Simulation summary

Within DFT (PBE), monoclinic Ga3In2AlN6 (C2/m, No. 12) is found to have a hole conductivity effective mass (directional harmonic mean) of 0.599 m0 and a highest zone-center phonon frequency of the computed cell of 612.8 cm-1. orthorhombic ordered Zr0.25Hf0.75O2 (C222, No. 21) was studied in DFT (PBE) (remark: doubtful), where its hole conductivity effective mass (directional harmonic mean) equals 1.899 m0. Within DFT (LDA), orthorhombic ordered InSe0.5S0.5 (Pmn21, No. 31) is found to have a hole conductivity effective mass (directional harmonic mean) of 0.244 m0 and a highest zone-center phonon frequency of the computed cell of 296.4 cm-1. monoclinic BiSbSeTe2 (C2/m, No. 12) was studied in r2SCAN+D3(BJ), where its hole conductivity effective mass (directional harmonic mean) equals 0.127 m0. monoclinic ordered Sn0.5Si0.5O2 (C2, No. 5) was studied in DFT (PBEsol) (remark: doubtful), where its hole conductivity effective mass (directional harmonic mean) equals 6.590 m0. Within DFT (PBEsol), an atomically thin sheet of 2H-molybdenum(IV) telluride (P63/mmc, No. 194) (3 layers) (remark: doubtful) is found to have a hole conductivity effective mass (directional harmonic mean) of 1.891 m0. Within optB88-vdW, InGaSe2 (P63mc) is found to have a hole conductivity effective mass (directional harmonic mean) of 0.117 m0. Within DFT (r2SCAN), monoclinic W2GaCuO8 (C2/c, No. 15) is found to have a hole conductivity effective mass (directional harmonic mean) of 2.511 m0. Na4SeS5 (Cm) was studied in DFT (PBEsol) (remark: doubtful), where its hole conductivity effective mass (directional harmonic mean) equals 1.159 m0. Within SCAN, trigonal Sn2Mg3SiN6 (P31m, No. 157) (remark: doubtful) is found to have a hole conductivity effective mass (directional harmonic mean) of 0.488 m0. Within GLLB-SC, monoclinic Sn2Ge2Se3Te (Pm, No. 6) is found to have a hole conductivity effective mass (directional harmonic mean) of 0.222 m0. 3R-molybdenum(IV) selenide (R3m, No. 160) was studied in GLLB-SC, where its hole conductivity effective mass (directional harmonic mean) equals 0.915 m0. Measurements on MoSe2 (phase not stated) find a hole mass of 0.67 m_e (monolayer, spin-resolved, lighter of two spin-split valence bands). Within rev-vdW-DF2, an atomically thin sheet of monoclinic PtSnS4 (C2/m, No. 12) (1 layer) is found to have a hole conductivity effective mass (directional harmonic mean) of 0.481 m0. Within WC, rhombohedral ordered GaP0.2As0.8 (R3m, No. 160) is found to have a hole conductivity effective mass (directional harmonic mean) of 0.103 m0. Within DFT (r2SCAN), cubic ordered AlSb0.75P0.25 (P-43m, No. 215) is found to have a hole conductivity effective mass (directional harmonic mean) of 0.225 m0, a highest zone-center phonon frequency of the computed cell of 363.9 cm-1 and a ΔE_mix vs. F-43m AlSb and F-43m AlP of 54.36 meV per atom. monoclinic InAlGa6N8 (Cm, No. 8) was studied in DFT (PBEsol), where its hole conductivity effective mass (directional harmonic mean) equals 0.532 m0 and its ΔE_mix vs. Cm Ga3AlN4 and Cm Ga3InN4 equals 5.293 meV per atom. Within DFT (LDA), rhombohedral GeBiSbTe4 (R3m, No. 160) is found to have a hole conductivity effective mass (directional harmonic mean) of 0.058 m0. Within DFT (PBEsol), monoclinic InMgPO5 (P21/c, No. 14) (remark: doubtful) is found to have a hole conductivity effective mass (directional harmonic mean) of 4.118 m0. Within DFT (r2SCAN), trigonal PbCd2Cs3F9 (P-3m1, No. 164) is found to have a hole conductivity effective mass (directional harmonic mean) of 1.139 m0 and a ΔE_mix vs. Pm-3m CsPbF3 and Pm-3m CsCdF3 of -2.695 meV per atom. Within DFT (r2SCAN), monoclinic Al2Ga3InP6 (C2, No. 5) is found to have a hole conductivity effective mass (directional harmonic mean) of 0.272 m0. Within PBE+U, monoclinic TiHfZrGeO8 (Pm, No. 6) is found to have a hole conductivity effective mass (directional harmonic mean) of 2.946 m0. An atomically thin sheet of CdI2-type tin(IV) selenide (1 layer) was studied in DFT (LDA), where its hole conductivity effective mass (directional harmonic mean) equals 0.346 m0. Within vdW-DF-cx, an atomically thin sheet of orthorhombic ordered GeTe0.5Se0.5 (Pmc21, No. 26) (3 layers) is found to have a hole conductivity effective mass (directional harmonic mean) of 0.243 m0. Within vdW-DF, an atomically thin sheet of monoclinic ordered Hf0.5Zr0.5S2 (P21/m, No. 11) (2 layers) is found to have a hole conductivity effective mass (directional harmonic mean) of 0.267 m0. Within DFT (LDA), rhombohedral ZnSnS2 (R3m, No. 160) is found to have a hole conductivity effective mass (directional harmonic mean) of 0.525 m0. Within DFT (PBEsol), rhombohedral Zn4MgSSe4 (R3m, No. 160) is found to have a hole conductivity effective mass (directional harmonic mean) of 0.299 m0. rhombohedral Bi2SSeTe (R3m, No. 160) was studied in PBE+D3(BJ) (remark: doubtful: the gap is so narrow that the bands may be inverted), where its hole conductivity effective mass (directional harmonic mean) equals 0.185 m0. monoclinic cadmium metastannate (C2/m, No. 12) was studied in DFT (PBE) (remark: doubtful), where its hole conductivity effective mass (directional harmonic mean) equals 1.479 m0. Within DFT (PBEsol), monoclinic In2Cu3ScO6 (C2/m, No. 12) (remark: doubtful) is found to have a hole conductivity effective mass (directional harmonic mean) of 2.741 m0. Within vdW-DF, monoclinic ZnMgLi4SiGeO8 (Pm, No. 6) (remark: doubtful) is found to have a hole conductivity effective mass (directional harmonic mean) of 3.106 m0. Within GLLB-SC, orthorhombic SnGeSeTe (Pmc21, No. 26) is found to have a hole conductivity effective mass (directional harmonic mean) of 0.332 m0. Within DFT (PBEsol), InGaAl2O6 (R3) (remark: doubtful) is found to have a hole conductivity effective mass (directional harmonic mean) of 1.592 m0.